Simulation summary

formula	symmetry	system	method	remark	result
Ti adatom on Ru(10-10)	-	-	transition-state theory on RPBE with PBEsol's prefactor	the same calculation in r2SCAN+rVV10 missed its lab check on barriers; the program warned about an electronic state; the slab's magnetism may be an artefact	adatom hop rate per path along the second-easiest diffusion direction at 25 °C 0.0049 s⁻¹; adatom hop rate per path along the second-easiest diffusion direction at 100 °C 4.2 s⁻¹; adatom hop rate per path along the second-easiest diffusion direction at 250 °C 9200 s⁻¹; adatom hop rate per path along the second-easiest diffusion direction at 400 °C 660000 s⁻¹
4H-SiC	P63mc	B on C's site next to Ga on Si's site, 4H polytype, charge -1, spin 1/2, on the hexagonal site of Si and the quasi-cubic site of C, about Cs symmetry, nucleus: C with 4 Si at 1.87 to 1.90 Å, 2.99 Å from the atom with the most spin, mean of 2 alike	HSE06	-	principal ¹³C hyperfine coupling constant of smallest magnitude 10.1 MHz; intermediate-magnitude principal value of the ¹³C hyperfine tensor 10.4 MHz; ¹³C hyperfine principal value Azz (largest in magnitude) 26.6 MHz; core contribution to A_iso(¹³C) -5.88 MHz
a-InZnO (In:Zn = 1:5)	-	Zn atom (bonded to 4 O; 3.77 Å from the defect) at an O vacancy (charge +2; the missing O was bonded to 1 In and 3 Zn; nearest metals Zn at 1.7 Å, Zn at 1.9 Å, Zn at 2.5 Å, In at 2.7 Å and Zn at 3.3 Å)	HSE06 on r2SCAN geometries	such values missed their lab check; a learned potential made the glass; includes a lasting rearrangement of the glass	QCC C_Q for Zn-67 -23.1 MHz
the reaction CH3CH2OH* → CH3CHOH* + H* on Mo(110) precovered with 2.7 CH2CHCH2 per nm²	-	1.12 nm² cell	optB88-vdW//rev-vdW-DF2	the same calculation in rev-vdW-DF2 missed its lab check on clean surfaces' barriers	transition-state energy relative to the adsorbed reactant 0.76 eV; reverse barrier referenced to the products adsorbed separately 1.01 eV; transition-state energy relative to that on the clean surface, both referenced to the gas phase 0.22 eV
diamond-cubic Ge	-	C interstitial (C_i), at the measured lattice, charge +1, spin 1/2, about C2v symmetry	DD-PBE0 on HSE06 geometries	-	total net spin on carbon atoms 0.59 electrons; total net spin on germanium atoms 0.41 electrons
MFM capacitor at V = 0 (film: Pca21 Hf0.5Zr0.5O2 (001), both electrodes: Mo (110))	-	8 cation planes thick, ordered alloy, bcc Mo strained to fit the film, abrupt single-domain model, polarization counted from cubic fluorite, with Ta in place of the metal of the electrode's first plane at its top interface, polarized toward the top interface	LDA on r2SCAN+rVV10 geometries	not checked against measurements	shift of the electron Schottky barrier at the upper interface relative to the unmodified interface -0.24 eV
breakdown of CH3N(CH3)NH already adsorbed on Hf/N-terminated HfN(100) into N(CH3)2* and NH*	-	-	optB88-vdW//rev-vdW-DF2	not checked against measurements	reaction energy E_rxn, non-interacting separate adsorbates -1.19 eV
the transition state in the aqueous cleavage of the Cd-S bond of Cd(OH)(H2O)2-SH (a cluster model of CdS) by acid hydrolysis with H3O⁺	-	3 further explicit waters, etchant at 1 mol/L, hydrolysis; at this point: 2 Cd-O bonds form and Cd-S breaks	ωB97M-V/SMD//B3LYP-D4	-	Wiberg bond index of the Cd–S bond to the leaving group 0.07; IAO net charge q(Cd) of the central atom 1.57 e; IAO charge on the leaving S -0.81 e
w-AlN	-	Si–vacancy complex (SiAl–VAl), net spin 2 μB at charge 0 and 1 μB at charge -1	HSE06	the carrier moves to other atoms on the way, and a lower barrier may exist; the carrier changes its orbital on the way; such barriers missed their lab check, and real ones can be far lower	ΔEb for h⁺ capture (Marcus), initial charge state -1 0.65 eV
ordered In0.25Al0.75P	P-43m, cubic	Ta interstitial (Ta_i), an ordered alloy	r2SCAN with HSE06 band edges	a lower state may be missing	ZPL for capture of a valence-band hole (initial charge state +1) 1.26 eV; Franck–Condon relaxation energy on hole trapping by the +1 charge state 0.18 eV; average phonon energy ⟨ħω⟩ for hole trapping at a defect of charge +1 38 meV; lower bound on the electron–phonon coupling strength (Huang–Rhys S) for hole capture at defect charge +1 4.8; classical nonradiative hole-trapping barrier (defect charge +1 before capture) 1.60 eV; full width at half maximum of the emission band at 300 K for hole capture at charge +1 0.25 eV
gas-phase dissociation CrO2(OEt)2 → CrO2(OEt) + OEt	-	-	ωB97M-V//ωB97X-D3(BJ)	not checked against measurements; the double hybrid and the other functionals disagree; a structure keeps a stray imaginary mode	bond dissociation energy D_0 2.76 eV
reaction SiHCl3* → SiCl3* + H* on Si-terminated tetragonal MoSi2(112) precovered with 3.6 (Cp) per nm²	-	1.65 nm² cell	RPBE//rev-vdW-DF2	the barrier may be too high, as the path starts above the reactants' lowest state; the layer rearranges into a higher form than its reference, and a lower one may exist; the search may have missed a lower arrangement of the layer; the barrier may be too low, as DFT didn't follow the whole path; the reactant is unbound in this method, so this means little	transition-state energy relative to the adsorbed reactant 2.39 eV
β-Ga2O3	C2/m	Li on Ga's site next to Ti on Ga's site, charge 0, spin 1/2, on the Ga site with 4 O at a mean 1.84 Å and the Ga site with 6 O at a mean 2.00 Å, about C1 symmetry, nucleus: Ga with 4 O at 1.82 to 1.89 Å, 1.89 Å from the atom with the most spin	HSE06	the isotropic part lacks core polarization	smallest-magnitude principal value of the ⁶⁹Ga hyperfine tensor -79.1 MHz; ⁶⁹Ga principal hyperfine coupling constant (second largest in magnitude) -82.0 MHz; ⁶⁹Ga principal hyperfine coupling constant (largest in magnitude) -84.2 MHz
the reaction Rh(CH2CHCHCH2)(Cp)* → Rh(CH2CHCHCH2)* + (Cp)* on Rh(111) precovered with 10.2 O per nm²	-	1.57 nm² cell	harmonic transition-state theory on r2SCAN+rVV10//rev-vdW-DF2	the same calculation in rev-vdW-DF2 missed its lab check on clean surfaces' barriers; an adsorbate's ring lies on the surface, and has nearly left its metal; the saddle has no imaginary mode on a rigid slab; the slab's lower magnetic state isn't used; may be too fast, as any rise to the separated fragments isn't counted	200 °C forward rate constant, log10(k/s⁻¹) 10.2; 300 °C forward rate constant, log10(k/s⁻¹) 10.7; 400 °C forward rate constant, log10(k/s⁻¹) 11.1
β-phase Si3N4(0001) at coverages of 6.0 NH2 nm⁻² and 6.0 NH nm⁻²	-	reaction N-H* + N-Si(NH2)3* → (N)2Si(NH2)2* + NH3 (condensation; following N-H* + SiCl4 → N-SiCl3* + HCl and then N-SiCl3* + NH3 → N-SiCl2(NH2)* + HCl and then N-SiCl2(NH2)* + NH3 → N-SiCl(NH2)2* + HCl and then N-SiCl(NH2)2* + NH3 → N-Si(NH2)3* + HCl; the grafted Si is bonded to one NH of the surface), 1.50 nm² cell	rev-vdW-DF2//r2SCAN+rVV10	not checked against measurements; a higher saddle may lie on the way; the by-product is still bonded	transition-state energy relative to the adsorbed products 0.39 eV
the aqueous oxidation of the Si-C bond of Si(OSiH3)(OH)2-CH3 (a cluster model of a low-k organosilicate) by H2O2 with F⁻	-	3 further explicit waters, etchant at 1 mol/L, its parts already together, multistep oxidation	ωB97M-V/SMD//B3LYP-D4	this method missed its lab check	contribution of the gas-phase electronic energy to Δ‡G at T = 25 °C 66.4 kJ/mol; continuum solvation contribution to the Gibbs energy of activation at 25 °C 47.4 kJ/mol; vibrational zero-point term in the activation Gibbs energy at T = 25 °C -2.8 kJ/mol; thermal enthalpy contribution to the Gibbs free energy of activation at 25 °C 0.2 kJ/mol; −TΔS‡ at 25 °C 48.2 kJ/mol
zinc-blende InP	F-43m	O on P's site next to S on P's site, charge +1, spin 1/2, about Cs symmetry, nucleus: In with 1 O at 2.31 Å and 3 P at 2.56 to 2.58 Å, 3.73 Å from the atom with the most spin	HSE06	this charge is never the stable one	∫(ρ↑ − ρ↓) dV over the atom's Voronoi cell 0.060 electrons; s contribution to the site's PAW-sphere spin magnetisation 0.017 electrons; Np↑ − Np↓ in the atom's PAW sphere 0.040 electrons; d-orbital spin population in the atom's PAW sphere -0.001 electrons
non-crystalline In–Ga–Zn oxide with [In]:[Ga]:[Zn] = 1:3:6	-	hydroxyl's O at interstitial H (charge +1)	r2SCAN ΔSCF	a learned potential made the glass; without the cell's charged background, about 0.2 eV higher per unit of positive charge; some sites aren't minima in HSE06; some sites include a lasting rearrangement of the glass	ΔEB(O 1s) relative to the O average in the defect-free film (mean of 31 sites) 1.44 eV; lowest O 1s core-level shift among 31 sites, relative to the mean O 1s binding energy of the defect-free film 0.47 eV; highest O 1s core-level shift among 31 sites, relative to the mean O 1s binding energy of the defect-free film 2.57 eV; ΔBE(O 1s) vs. the defect-free film's O mean, avg. of the 7 sites bonded to 1 Ga + 1 Zn 1.51 eV; ΔBE(O 1s) vs. the defect-free film's O mean, avg. of the 3 sites bonded to 1 Ga + 2 Zn 1.74 eV; ΔBE(O 1s) vs. the defect-free film's O mean, avg. of the 3 sites bonded to 1 In + 1 Zn 0.99 eV
Fe adatom on Au(111)	-	-	PBEsol	the same calculation in r2SCAN+rVV10 missed its lab check on barriers	lowest hopping diffusion barrier 0.117 eV
otherwise clean GaAs(111)A-2×2	-	reaction AsH3(g) + Cl* → AsH2* + HCl(g) (exchange with a surface group; the molecule's H atom bonds to the surface group's Cl atom, and the rest of the molecule stays on the surface) at a surface Ga atom, a neighbouring As bears H, 1.66 nm² cell	rev-vdW-DF2//r2SCAN+rVV10	not checked against measurements	activation barrier from the adsorbed state 1.16 eV; TS energy vs. separated reactants 0.72 eV; barrier for the back reaction of the adsorbed products 0.18 eV; Ea,overall incl. desorption (largest energy increase from any state to a later one) 1.35 eV
non-crystalline In–Ga–Zn oxide with [In]:[Ga]:[Zn] = 3:1:1	-	O atom (bonded to 3 In and 1 Zn; 2.38 Å from the defect) at an O vacancy (charge +2; the missing O was bonded to 2 In and 1 Ga; nearest metals Ga at 1.7 Å, In at 2.1 Å, In at 2.3 Å, In at 3.2 Å and Ga at 3.3 Å)	r²SCAN	such values missed their lab check; a learned potential made the glass	oxygen-17 quadrupolar coupling C_Q -1.50 MHz; EFG asymmetry parameter η 0.58
additional Cl atom in a-TaC	-	in one cell, at the highest saddle of the easiest endless path, with nearby atoms Ta 2.36, Ta 2.39, Ta 2.44, C 2.50, C 2.50, Ta 2.86, Ta 2.97 Å away, without zero-point energy	RPBE on rescaled r2SCAN geometries	not checked against measurements; an unconverged hop may be higher; for H in metallic glasses such barriers are mostly above the measured ones; a learned potential made the glass	overall activation barrier per atom for permeation from Cl2 in the gas phase 4.42 eV
amorphous In-Zn oxide (In:Zn = 5:1)	-	In atom (bonded to 5 O; 3.18 Å from the defect) at interstitial H (charge -1; as H on metal; nearest metals In at 1.9 Å, In at 1.9 Å, In at 3.2 Å, In at 3.2 Å and In at 3.5 Å)	LAK on r2SCAN geometries	such values missed their lab check, which had only other elements; a learned potential made the glass; usually not the lowest form at this charge; includes a lasting rearrangement of the glass	¹¹⁵In nuclear quadrupole coupling constant (C_Q) 190 MHz
rutile GeO2	P4_2/mnm, tetragonal	Sb–Si complex (SbGe–SiGe), charge +1, C2v symmetry, atom: the defect's Si, with 6 O as neighbours	HSE06 at r2SCAN's lattice	-	Einstein frequency along the stiffest axis (all other atoms fixed) 596 cm-1
gaseous SiHClBr	-	name: bromochlorosilyl radical	binary-encounter-Bethe (BEB) theory on G0W0 levels//ωB97X-D3(BJ)	not checked against measurements	Maxwellian electron-impact ionization rate coefficient at Te = 2 eV 3.4e-16 m³/s; Maxwellian electron-impact ionization rate coefficient at Te = 3 eV 2.8e-15 m³/s; Maxwellian electron-impact ionization rate coefficient at Te = 5 eV 1.8e-14 m³/s; Maxwellian electron-impact ionization rate coefficient at Te = 10 eV 8.8e-14 m³/s
the aqueous oxidation of the Si-Si bond of SiH(SiH3)2-SiH3 (a cluster model of silicon) by HO2⁻	-	6 further explicit waters, etchant at 1 mol/L, multistep oxidation	r2SCAN-D4/SMD//B3LYP-D4	this method missed its lab check; the change with temperature is unreliable	log10 of the per-bond transition state theory rate in s⁻¹ at 80 °C in 1 M etchant 5.3
amorphous In2O3	-	In atom (bonded to 6 O at 2.08 to 2.38 Å), defect-free, quenched sample 6	r2SCAN with semicore states	such values missed their lab check, which had only other elements; a learned potential made the glass	¹¹⁵In nuclear quadrupole coupling constant (C_Q) -266 MHz
bare Cu2O(111)	-	reaction InMe3 → InMe2* + Me* (dissociative adsorption), 1.24 nm² cell	r2SCAN+rVV10	the reference surface relaxed to a lower form; the surface rearranged as it relaxed; charges from the smooth valence density	AIM charge of the reacting Cu atom in the transition structure 0.47 e; AIM charge of the reacting O atom in the transition structure -1.14 e; AIM charge of the reacting In atom in the transition structure 1.29 e; AIM charge of the reacting C atom in the transition structure -0.49 e
zinc-blende SiGe	F-43m	Os on Si's site, an ordered alloy, charge 0, atom: Ge with 1 Os at 2.38 Å and 3 Si at 2.41 to 2.42 Å, 2.4 Å from the defect	r²SCAN	metastable, as the same atoms form a lower defect	ground-state Bader charge of Ge -0.10 e; change in Ge Bader charge relative to the perfect crystal 0.25 e
non-crystalline In–Ga–Zn oxide with [In]:[Ga]:[Zn] = 2:1:2	-	O atom (neighbours Zn at 2.01 Å (which has 4 O), In at 2.10 Å (4 O), In at 2.23 Å (5 O), In at 2.28 Å (6 O)), defect-free, quenched sample 6, 1 eV broadening, energy scale calibrated to ZnO's measured peak	r2SCAN with a full core hole	such values missed their lab check; a learned potential made the glass	O K-edge absorption onset at a cross section of 0.25 Mb 531.61 eV; center of mass of the O K-edge XAS spectrum between 528 and 548 eV 538.41 eV; O K-edge XAS peak position (1st of 3 peaks) 533.2 eV; absorption peak position E_peak at the O K edge (peak 2 of 3) 538.9 eV; energy position of peak 3 of 3 in the O K-edge absorption spectrum 544.4 eV
non-crystalline In–Ga–Zn oxide with [In]:[Ga]:[Zn] = 1:1:2	-	Zn atom (with a share of the trapped electrons; neighbours O at 1.95, 2.02 and 2.10 Å; nearest metal In at 2.69 Å; 1.61 Å from the defect) at an O vacancy (charge 0; the missing O was bonded to 2 In and 2 Zn; nearest metals Zn at 1.6 Å, In at 1.9 Å, In at 2.4 Å, Zn at 2.6 Å and Ga at 3.3 Å)	LAK on r2SCAN geometries	such values missed their lab check; a learned potential made the glass; the sign means little, as η is near 1	QCC C_Q for Zn-67 14.7 MHz; EFG asymmetry parameter η 1
a-GaZnO (Ga:Zn = 5:1)	-	Zn atom (neighbours O at 1.97, 1.98, 1.99, 2.20 and 2.33 Å; nearest metal Ga at 2.90 Å; 4.15 Å from the defect) at an O vacancy with one H 2.5 Å away (charge 0; as H on metal; the missing O was bonded to 2 Ga and 1 Zn; the metals nearest to the vacant site are Ga at 1.7 Å, Ga at 1.8 Å, Zn at 2.4 Å, Ga at 2.9 Å and Ga at 3.1 Å)	LAK on r2SCAN geometries	not checked against measurements; a learned potential made the glass; the isotropic part lacks core polarization; this form is never the stable one in HSE06	Fermi contact term a_iso for ⁶⁷Zn 8.8 MHz; ⁶⁷Zn HFC tensor principal value of least magnitude 8.0 MHz; ⁶⁷Zn hyperfine tensor eigenvalue of second-largest magnitude 8.2 MHz; principal value of A(⁶⁷Zn) with the largest magnitude 10.2 MHz